## BaSrRhGe (R3m), magnesium-on-strontium substitution (Mg_Sr), 1 in 7
PET-OMat-S (machine-learned potential) results
substitution energy: 0.6 eV

## RuAl6 (Cmcm), indium-on-aluminum substitution (In_Al) (site 3 of 3), 1 in 24
hybrid DFT (HSE06) results
remark: doubtful: it includes the strain energy of another functional's geometry
substitution energy: 0.8 eV

## alpha-PbO2, fluorine-on-oxygen substitution (F_O), 1 in 16
DFT-PBEsol results
substitution energy: -2.0 eV

## Pd3AuSn2Sb6 (R-3), cadmium-on-palladium substitution (Cd_Pd), 1 in 6
hybrid DFT (HSE06) results
substitution energy: 1.9 eV

## In5Ga3Se8 (P3m1), silicon-on-indium substitution (Si_In) (site 5 of 5), 1 in 15
r2SCAN+D3(BJ) results
substitution energy: 2.0 eV

## Ni8AgCu4Sn3 (Pmmm), In substituting for Sn (site 1 of 2), 1 in 6
MACE-MPA-0 (machine-learned potential) results
substitution energy: 0.3 eV

## beta-BiTaO4, ruthenium-on-tantalum substitution (Ru_Ta) (site 1 of 2), 1 in 4
hybrid DFT (HSE06) results
substitution energy: 7.6 eV

## MgLa2Si2 (P4/mbm), cerium-on-lanthanum substitution (Ce_La), 1 in 12
DFT (LDA) results
remark: doubtful: it includes the strain energy of another functional's geometry
substitution energy: 0.4 eV

## MgSiPAs (I212121), Sb substituting for As, 1 in 10
vdW-DF-cx results
remark: doubtful: it includes the strain energy of another functional's geometry
substitution energy: 0.8 eV

## Ru3CoAl4 (P4/mmm), Pt substituting for Co, 1 in 4
PET-OMat-S (machine-learned potential) results
substitution energy: -1.2 eV

## MgZr3C2 (P63/mmc), N substituting for C, 1 in 12
MACE-MPA-0 (machine-learned potential) results
substitution energy: -1.6 eV

## Hf4RhZn (P4/mmm), niobium-on-hafnium substitution (Nb_Hf) (13-fold site), 1 in 16
r2SCAN+D3(BJ) results
substitution energy: 0.6 eV

## Ti3Sn (Pm-3m), bismuth-on-titanium substitution (Bi_Ti), 1 in 24
hybrid DFT (HSE06) results
substitution energy: 0.7 eV

## AgInGeS4 (I-4), selenium-on-sulfur substitution (Se_S), 1 in 20
r2SCAN+D3(BJ)-ATM results
remark: doubtful: it includes the strain energy of another functional's geometry
substitution energy: 0.3 eV

## D022 TiAl3, platinum-on-aluminum substitution (Pt_Al) (site 2 of 2), 1 in 27
PET-MAD-S 1.6 (machine-learned potential) results
substitution energy: -1.2 eV

## AlN (F-43m), zinc-on-aluminum substitution (Zn_Al), 1 in 27
GAM results
substitution energy: 3.5 eV

## CaYAgIn (F-43m), germanium-on-indium substitution (Ge_In), 1 in 8
hybrid DFT (HSE06) results
remark: doubtful: it includes the strain energy of another functional's geometry
substitution energy: -0.6 eV

## MgSc5 (P-6m2), lutetium-on-scandium substitution (Lu_Sc) (site 1 of 3), 1 in 20
PET-OMat-S (machine-learned potential) results
substitution energy: 0.1 eV

## BaRh6Si4 (P-6m2), germanium-on-silicon substitution (Ge_Si) (9-fold site), 1 in 12
BEEF-vdW results
remark: doubtful: it includes the strain energy of another functional's geometry
substitution energy: 0.9 eV

## Mg2VO4 (Fd-3m), niobium-on-magnesium substitution (Nb_Mg), 1 in 8
hybrid DFT (HSE06) results
substitution energy: 0.6 eV

## MnFeCo2Ni4 (C2/m), rhenium-on-manganese substitution (Re_Mn), 1 in 4
DFT (r2SCAN) results
remark: doubtful: it includes the strain energy of another functional's geometry
substitution energy: 0.8 eV

## TiSiC2 (P3m1), boron-on-silicon substitution (B_Si), 1 in 9
DFT-PBEsol results
substitution energy: 3.0 eV

## Ga2Se2Te (I41md), chlorine-on-selenium substitution (Cl_Se), 1 in 12
PET-MAD-S 1.6 (machine-learned potential) results
substitution energy: 0.1 eV

## Ra2CdBi2 (C2/c), lithium-on-cadmium substitution (Li_Cd), 1 in 6
DFT (r2SCAN) results
substitution energy: -0.2 eV

## InAl4AsSb4 (R3m), magnesium-on-indium substitution (Mg_In), 1 in 4
SOGGA11 results
remark: doubtful: it includes the strain energy of another functional's geometry
substitution energy: -0.6 eV

## In3Ga3P2As4 (P1), sulfur-on-arsenic substitution (S_As) (site 3 of 4), 1 in 8
r2SCAN+D3(BJ) results
remark: doubtful
substitution energy: -0.1 eV

## AgCu2Al4 (R-3m), Zn substituting for Al (next to 12 Al), 1 in 16
DFT (r2SCAN) results
substitution energy: 0.1 eV

## La3Al2 (P4/mbm), Sr substituting for La (6-fold site), 1 in 18
hybrid DFT (HSE06) results
remark: doubtful: it includes the strain energy of another functional's geometry
substitution energy: 0.7 eV

## CoAlSi (F-43m), iridium-on-cobalt substitution (Ir_Co), 1 in 8
MACE-MPA-0 (machine-learned potential) results
substitution energy: -0.7 eV

## CdZn2STe2 (Imm2), Cl substituting for S, 1 in 5
hybrid DFT (HSE06) results
substitution energy: 1.1 eV

## MgCdS2 (P-4m2), Au substituting for Mg, 1 in 8
MACE-MPA-0 (machine-learned potential) results
substitution energy: 3.4 eV

## TiPt3S3Se5 (Cm), bismuth-on-selenium substitution (Bi_Se) (site 5 of 5), 1 in 10
r2SCAN+D3(BJ) results
substitution energy: 0.8 eV